DFT results

Calculations on MgSiO₃ in R32 with r2SCAN yield a heat of formation of -2.85 eV atom⁻¹. In experiments on MgSiO3 (enstatite, Pbca), the formation enthalpy is -1548.9 kJ/mol (298 K).

With r2SCAN, we obtain for Ag₃Sc₂Ge₃ in Amm2 a heat of formation of -0.35 eV atom⁻¹.

With r²SCAN+rVV10, we obtain for RbBC₈ in Pm a heat of formation of -0.10 eV atom⁻¹.

Calculations on Ba₅P₂F₄ in P3m1 with r2SCAN yield a heat of formation of -2.74 eV atom⁻¹.

Calculations on Pd₅CaC₃ in P2₁/c with r2SCAN yield a heat of formation of -0.16 eV atom⁻¹.

With HSE06+D3, we obtain for MgGeO₄H₂ in P2₁ a heat of formation of -1.82 eV atom⁻¹.

Calculations on Ti₄B₂N in C2/m with r2SCAN yield a heat of formation of -1.12 eV atom⁻¹.

Calculations on LaF in P4/nmm with r2SCAN yield a heat of formation of -2.82 eV atom⁻¹.

Calculations on Sc₂SrSiO₆ in C2/c with r2SCAN yield a heat of formation of -3.45 eV atom⁻¹.

With r2SCAN, we obtain for NiCo₃U₄ in R3 a heat of formation of -0.14 eV atom⁻¹.

With rev-vdW-DF2, we obtain for PdGeS3 in Pbam a heat of formation of -0.37 eV atom⁻¹.

Calculations on MgFe4O5 in P-1 with r²SCAN+U yield a heat of formation of -1.74 eV atom⁻¹.

With r²SCAN+rVV10, we obtain for NiS in Fm-3m a heat of formation of -0.47 eV atom⁻¹. Measurements on NiS (α) find a formation enthalpy of -82 kJ/mol.

Calculations on NiSb2Te5 in P-3m1 with r²SCAN+rVV10 yield a heat of formation of -0.12 eV atom⁻¹.

Calculations on SnGaTi in P4/nmm with r2SCAN yield a heat of formation of -0.33 eV atom⁻¹.

Calculations on Re₂Mo₆WC₉ in P321 with r2SCAN yield a heat of formation of -0.14 eV atom⁻¹.

Calculations on NiFe2Cl6 in C2/m with r²SCAN+U+rVV10 yield a heat of formation of -1.16 eV atom⁻¹.

With r2SCAN, we obtain for ZnVZr in P4/nmm a heat of formation of -0.06 eV atom⁻¹.

Calculations on TeO2 in Fm-3m with r²SCAN+D4 yield a heat of formation of -0.68 eV atom⁻¹. In the lab, TeO2 (P41212) shows a formation enthalpy of -77.58 kcal/mol (291 K).

With r2SCAN, we obtain for Rh₂ScAs₂ in I4/mmm a heat of formation of -0.73 eV atom⁻¹.

With r2SCAN, we obtain for AlBO₃ in I4̄m2 a heat of formation of -2.77 eV atom⁻¹.

Calculations on Al₃O₄ in C2/c with r2SCAN yield a heat of formation of -3.09 eV atom⁻¹.

With r²SCAN+rVV10, we obtain for SnBiF₅ in P4mm a heat of formation of -2.47 eV atom⁻¹.

With r2SCAN, we obtain for Sn₂InCo in Aea2 a heat of formation of 0.07 eV atom⁻¹.